Simulation summary

HfZrO4 [Pc], La on Zr's site next to Ta on Hf's site, polar orthorhombic phase, Hf and Zr in alternate (001) planes, charge -1, spin 1/2, about C1 symmetry, nucleus: O with 1 Ta at 2.05 Å, 1 Zr at 2.15 Å and 1 Hf at 2.17 Å, 2.05 Å from the atom with the most spin; PBEsol on HSE06 geometries; ¹⁷O hyperfine coupling (Axx + Ayy + Azz)/3 3.86 MHz; ¹⁷O dipolar hyperfine coupling T (A∥ = a_iso + 2T) -2.86 MHz; quadrupolar coupling constant χ of oxygen-17 2.25 MHz; spin-up minus spin-down electron count in the atom's Voronoi cell 0.036 electrons
bare monoclinic ZrO2(-111), surface Zr atom (bonded to 6 O, and to N of the adsorbate; 0.9 Å below the adsorbate-free surface's top heavy atom; one of 2 alike) beside intact adsorbed SiH(NMe2)3, coverage 0.75 per nm²; r²SCAN ΔSCF on r²SCAN+rVV10 geometries (remark: its lab check passed, but had no case like this; less sure, as electrons probably drifted into a level that the hole pulls down; less sure for a transition metal in a compound); EB(Zr 3d5/2) − EB(substrate Zr 3d5/2) -0.26 eV; Zr 3d5/2 final-state shift vs. the substrate line -0.06 eV
superlattice of alternating (001) layers of perovskite BaTiO3 and BaSnO3, 2/2 period, free-standing, space group No. 38 (Amm2); r²SCAN+rVV10 (remark: not checked against measurements); average length of the bonds to barium 2.875 Å; minimum bond length around Ba 2.773 Å; effective CN of Ba atoms 11.9; largest deviation of Ba from its ideal lattice site 0.12 Å; average length of the bonds to titanium 1.931 Å; minimum bond length around Ti 1.850 Å
breaking of the W-O bond in a cluster model of WO3, WO2(OH)-OWO2OH, on reaction with F⁻ in the aqueous phase, 4 additional explicit water molecules, 1 M etchant, pathway in which the metal first binds the incoming group; ωB97M-V/C-PCM//B3LYP-D4 (remark: this method missed its lab check; includes the metal's uptake of water; the metal may hold too few waters; forms with a further bridge, which can be much lower, were left out); ΔG of the product complex vs. separated reactants (25 °C) -103.4 kJ/mol
monoclinic IGZO [#10], native O interstitial next to a native O interstitial, ordered cation arrangement, net magnetization 1 μB (q = -1), 0 μB (q = -2); HISS + one-dimensional multiphonon theory with HSE06 coupling (remark: one charge is never the lowest (negative U); the pair isn't bound at some charges; from an extrapolated curve; other routes probably dominate; such values missed their lab check badly, and real capture can be far faster); direct multiphonon-emission cross section for valence-band hole capture at 300 K, q = -2 6.6e-17 cm²
a single Nb adatom at a B step (with a triangular microfacet) of Ru(0001); transition-state theory on r²SCAN+rVV10 with PBEsol's prefactor (remark: this method missed its lab check on barriers; the slab's magnetism may be an artefact); interlayer mass-transport rate per path, hopping mechanism, downward, at 25 °C 3.3e-05 s⁻¹; interlayer mass-transport rate per path, hopping mechanism, downward, at 100 °C 0.080 s⁻¹; interlayer mass-transport rate per path, hopping mechanism, downward, at 250 °C 580 s⁻¹; interlayer mass-transport rate per path, hopping mechanism, downward, at 400 °C 79000 s⁻¹
B_Si–H complex near the Si(001)/HfO2 interface, 8.6 Å below the upper HfO2/Si(001) interface (interface 1), in the Si; r2SCAN meta-GGA (remark: one site in one model; not checked against measurements); binding energy with respect to atomic H (positive = exothermic binding), q = -1 → -1 1.21 eV; hydrogen binding energy referenced to the free atom for a Fermi level at the silicon valence band edge (positive when bound) 2.21 eV; BE relative to gas-phase atomic H (EF = (EC + EV)/2 of Si, positive = favorable binding) 1.83 eV; hydrogen binding energy referenced to the free atom for a Fermi level at the silicon conduction band edge (positive when bound) 1.45 eV
gallium phosphide, N at the P position next to O at the P position, charge 0, Cs symmetry, local vibrational mode: the highest of 5; r2SCAN meta-GGA; harmonic wavenumber shift Δν for ¹⁵N-for-¹⁴N substitution at the defect's nitrogen atom -15.6 1/cm
surface reaction COH_ads → CO_ads + H_ads on C54-type TiSi2(131) terminated by both Si and Ti atoms (axis convention a < b < c); RPBE//rev-vdW-DF2; forward activation barrier from the adsorbed reactant 0.69 eV
hexagonal tantalum nitride [#187], Cr in an interstitial position; RPBE on r²SCAN geometries (remark: not checked against measurements); heat of solution of Cr from bulk chromium 8.35 eV
tetragonal Ru2Al3 [#139], Bi at the Ru position, element-rich limits at μi = μi(pure element) or where a vacancy formation energy reaches zero, other compounds neglected; RPBE on r²SCAN geometries (remark: not checked against measurements); heat of solution of bulk bismuth at the Ru-rich limit 4.25 eV; heat of solution of bulk bismuth at the Al-rich limit 2.56 eV
outward migration of atomic phosphorus at the silicon-terminated (10-12) surface of NbSi2, 1.0 P atoms/nm², from the most stable subsurface site within 2.15 Å of the surface to the most stable surface site; RPBE + harmonic transition-state theory on rescaled rev-vdW-DF2 geometries and vibrations (remark: not checked against measurements; a host atom moved far off its site; metastable, as a structure with a displaced host atom lies over 1 eV lower; the saddle leads to a state with a displaced host atom; almost no barrier, so only a formal rate); log10 k (k in s⁻¹) at 200 °C 12.6; log10 k (k in s⁻¹) at 300 °C 12.6; log10 k (k in s⁻¹) at 400 °C 12.6
cubic yttria [#206], Ca at the Y position next to H in an interstitial position, charge -1, spin 1/2, on the Y site with 6 O at a mean 2.28 Å, about C1 symmetry, nucleus: H with 1 O at 2.09 Å and 4 Y at 2.32 to 2.58 Å, part of the defect and with the most spin; DD-PBE0 on HSE06 geometries (remark: this charge is never the stable one); A_iso(¹H) 1059 MHz; electron–nuclear dipolar coupling A_dip of ¹H (A∥ = A_iso + 2A_dip) -1.76 MHz; spin-up minus spin-down electron count in the atom's Voronoi cell 0.585 electrons
AlEt3 adsorbed on fluorinated anatase TiO2(101), with 5.2 terminal F and 5.2 bridging F per nm², coverage 0.86 per nm², intact; RPBE-D3//r²SCAN+rVV10 (remark: not checked against measurements; the gap nearly closes, so it's sensitive to the cell and method; counts from the monomer, though the vapour can be largely dimers; at best metastable, as a reacted form is lower in r2SCAN+rVV10); adsorption energy E_ads (negative = exothermic) -1.31 eV
second transition state for Si-N bond cleavage in the silicon nitride cluster model SiF3-N(SiH3)2 by HF in water, no further explicit waters, etchant at 1 mol/L, associative path; at this point: Si-N breaks; ωB97M-V/SMD//B3LYP-D4; WBI of the Si–N bond to the leaving group 0.10; intrinsic atomic orbital partial charge on the central silicon atom 2.17 e; partial charge on the leaving nitrogen from intrinsic atomic orbital analysis -1.17 e
interstitial H near the interface of HfO2/SiO2 on Si(110), 1.2 Å into the Si from interface 1, the upper (110) face of Si against SiO2, bonded to 1 O at charge +1, bonded to 1 Si at charge -1; HSE06 hybrid DFT (remark: one site in one model; a metastable level; its depth differs with its charge; this method missed its lab check); thermodynamic transition level ε(+1/0) relative to the Si valence band maximum 0.92 eV; EC − Et (+1/0, Si) 0.20 eV; Fermi level above the amorphous SiO2 VBM at which charge states +1 and 0 have equal formation energy 4.46 eV; trap level (+1/0) below EC of a-SiO2 3.01 eV; Fermi level above the amorphous HfO2 VBM at which charge states +1 and 0 have equal formation energy 3.78 eV; trap level (+1/0) below EC of a-HfO2 1.78 eV
amorphous SiO2 (OSiMe3: 2.1 nm⁻², OH: 2.1 nm⁻²), surface Si atom (bonded to O and 2 C, and to Cl of the adsorbate; 1.1 Å below the adsorbate-free surface's top heavy atom) beside reacted BCl3 (split into CH3BCl2 (with CH3 from the slab, with no bond to the surface) and Cl (on Si)), areal coverage of 0.69 per square nanometer; r²SCAN on r²SCAN+rVV10 geometries (remark: one small patch, and a learned potential made the glass; the surface is metastable, as it has a lower form; other products may be lower); ground-state QTAIM charge of Si 2.93 e; Si Bader charge (core-hole state, incl. hole charge) 2.31 e
glassy SnO2, one N2 molecule; PBE0-D3(BJ) on r²SCAN+rVV10 geometries (remark: not checked against measurements; a learned potential made the glass; for the intact gas, which may also react with the glass); median lowest-site insertion energy E_ins (5 cells, free-gas reference, negative = bound) 1.42 eV
the gas-phase ligand exchange SiH2I2 + BBr3 → SiHBrI2 + BHBr2; ωB97X-D3(BJ); activation entropy ΔS‡ at 298 K and 1 bar for the singlet pathway from isolated reactants -178.6 J/(mol K); ΔZPE‡ (singlet, relative to separated reactants) 5.3 kJ/mol
extra O atom at an interstitial site near the amorphous Al2O3/amorphous SiO2 interface, host a-Al2O3, depth from interface 2: 5.5 Å, bonded neighbors: 1 O at q = +2, 2 Al at q = -2; r2SCAN meta-GGA (remark: one site in one model; a metastable level in HSE06; the defect moves or rebonds away from this site; not converged with the cell's size; its depth differs with its charge; the same calculation in HSE06 missed its lab check); Fermi level above the amorphous Al2O3 VBM at which charge states -1 and -2 have equal formation energy 1.10 eV
aqueous Si-N bond scission in Si(SiH3)3-NHSiH3, a silicon-rich nitride cluster, by HF, plus 3 explicit H2O, etchant conc. 1 M, proceeding associatively; r²SCAN-D4/SMD//B3LYP-D4 (remark: this method missed its lab check; the change with temperature is unreliable; ωB97M-V's Si-N barriers are far below those from measured etch rates); base-10 logarithm of the per-bond Eyring rate in s⁻¹ at 80 °C and an etchant concentration of 1 mol L⁻¹ 2.4
α-In2Se3-type Al2SSe2 QL, atomic order S-Al-Se-Al-Se (bottom first), relaxation started from the polar configuration with the tetrahedral metal site below the octahedral one; DFT (PBEsol) (remark: not checked against measurements; another form is lower than the polar one); calculated electronic band gap 1.13 eV
CpZr(NMe2)3/Al(111) (clean surface), coverage 0.91 × 10¹⁴ cm⁻², molecular state; r²SCAN+rVV10 (remark: partly dissociated, with a bond stretched by over 18%; some Bader basins are ill defined); net charge of the adsorbed species by Bader partitioning -0.67 e
polar orthorhombic (Pca21) HfO2 with Mg on 6.25% of the cation sites and Nb on 12.5% of the cation sites, stress-free, one quasi-random Hf26Nb4Mg2O64 cell; DFT (PBEsol) (remark: not checked against measurements); isotropic aggregate bulk modulus, (KV + KR)/2 200 GPa; isotropic aggregate shear modulus, (GV + GR)/2 104 GPa